{"formula": "monoclinic TiVW4N6", "sg": "No. 6", "case": "substitutional C impurity at the N site (site 4 of 6), 1 in every 12 substituted", "xc": "LDA", "density of electronic states g(E) within roughly 0.4 eV on either side of the Fermi level [states/eV per atom]": 0.387}
{"formula": "tetragonal Nb3Rh", "sg": "No. 123", "case": "neutral Nb-site vacancy (next to 8 Nb), calculated in a cell of 32 atoms", "xc": "PBEsol", "density of electronic states g(E) within roughly 0.4 eV on either side of the Fermi level [states/eV per atom]": 0.936}
{"formula": "orthorhombic Sr2Au3Bi", "sg": "No. 69", "case": "neutral Au-site vacancy (site 1 of 2), calculated in a cell of 36 atoms", "xc": "BEEF-vdW", "density of electronic states g(E) within roughly 0.4 eV on either side of the Fermi level [states/eV per atom]": 0.299}
{"formula": "monoclinic WP2", "case": "substitutional Cl impurity at the P site (8-fold site), 8.33% Cl doping", "xc": "rev-vdW-DF2", "density of electronic states g(E) within roughly 0.4 eV on either side of the Fermi level [states/eV per atom]": 0.343}
{"formula": "trigonal HfTiGe", "sg": "No. 157", "case": "substitutional Zr impurity at the Hf site, 1 in every 9 substituted", "xc": "r2SCAN", "density of electronic states g(E) within roughly 0.4 eV on either side of the Fermi level [states/eV per atom]": 0.578}
{"formula": "orthorhombic Ca2Ni2GaC", "sg": "No. 71", "case": "neutral Ca interstitial, calculated in a cell of 24 atoms", "xc": "HSE06", "density of electronic states g(E) within roughly 0.4 eV on either side of the Fermi level [states/eV per atom]": 0.293}
{"formula": "cubic ZrCu4Al", "sg": "No. 216", "xc": "HSE06", "density of electronic states g(E) within roughly 0.4 eV on either side of the Fermi level [states/eV per atom]": 0.448, "G_VRH [GPa]": 37.39, "Hill Young's modulus EH [GPa]": 102.5, "elastic tensor component C11 [GPa]": 151.8, "elastic tensor component C12 [GPa]": 122.0, "elastic tensor component C44 [GPa]": 67.96}
{"formula": "orthorhombic Mg2YPd", "sg": "No. 63", "xc": "PBEsol", "density of electronic states g(E) within roughly 0.4 eV on either side of the Fermi level [states/eV per atom]": 0.566}
{"formula": "Hf2TaS4Se2", "sg": "P3m1", "case": "neutral Se-on-Ta antisite, 36-atom cell", "xc": "OFR2", "density of electronic states g(E) within roughly 0.4 eV on either side of the Fermi level [states/eV per atom]": 0.238}
{"formula": "Ca2Rh3P", "sg": "R-3m", "case": "neutral Ca vacancy, 24-atom cell", "xc": "HSE06", "density of electronic states g(E) within roughly 0.4 eV on either side of the Fermi level [states/eV per atom]": 0.344}
{"formula": "Ru3Co7Cu4", "sg": "P3m1", "xc": "AM05", "density of electronic states g(E) within roughly 0.4 eV on either side of the Fermi level [states/eV per atom]": 0.963, "spin polarization ratio near the Fermi energy [%]": -30.23, "largest on-site spin moment [Bohr magnetons]": 1.624}
{"formula": "monoclinic Cu8Al3", "sg": "No. 12", "xc": "r2SCAN", "density of electronic states g(E) within roughly 0.4 eV on either side of the Fermi level [states/eV per atom]": 0.264}
{"formula": "hexagonal PdAg3", "sg": "No. 194", "case": "neutral Pd-site vacancy, calculated in a cell of 24 atoms", "xc": "HISS", "density of electronic states g(E) within roughly 0.4 eV on either side of the Fermi level [states/eV per atom]": 0.206}
{"formula": "tetragonal ZrTi5C6", "sg": "No. 123", "case": "neutral C-site vacancy (site 3 of 4), calculated in a cell of 48 atoms", "xc": "PBEsol", "density of electronic states g(E) within roughly 0.4 eV on either side of the Fermi level [states/eV per atom]": 0.189}
{"formula": "tetragonal Hf4GeSi", "sg": "No. 124", "case": "substitutional Zr impurity at the Hf site, 1 in every 16 substituted", "xc": "optPBE-vdW", "density of electronic states g(E) within roughly 0.4 eV on either side of the Fermi level [states/eV per atom]": 0.470}
{"formula": "cubic BaFeO3", "sg": "Pm-3m", "case": "B substituting for O, 1 in 24", "xc": "WC", "density of electronic states g(E) within roughly 0.4 eV on either side of the Fermi level [states/eV per atom]": 0.298, "spin polarization ratio near the Fermi energy [%]": -47.04}